Simulation summary

[TASK] CoLaSi3 (Fmm2): density of states within about 0.4 eV of the Fermi level = 0.315 states/eV per atom
[PET-OMat-S (machine-learned potential)] TaNb3CN (Cm): formation energy = -0.61 eV per atom